Q: What does HSE give for Hf2Nb7C6 in P1 (remark: doubtful: it includes the strain energy of another functional's geometry)?
A: The enthalpy of mixing ΔH_mix from the R-3m end members Hf3C2 and Nb3C2 is -21.31 meV/atom.